Simulation summary

| crystal | system | theory | remark | Co 2p3/2 CLS relative to the substrate component [eV] | initial-state contribution to the Co 2p3/2 core-level shift relative to the substrate peak [eV] | final-state relaxation term in BE(Co 2p3/2) − BE(substrate Co 2p3/2) [eV] |
|---|---|---|---|---|---|---|
| adsorbate-free Co (0001) facet | surface Co atom (bonded to 9 Co, and to Ga of the adsorbate; level with the adsorbate-free surface's top heavy atom; one of 3 alike) beside reacted GaEt3 (split into C4H10Ga (on Co) and C2H5 (on Co)), adsorbed at an areal density of 1.19/nm² | r2SCAN ΔSCF on r2SCAN+rVV10 geometries | its lab check passed, but had no case like this; other products may be lower; about the mean of a spin-split line | -0.10 | -0.13 | 0.03 |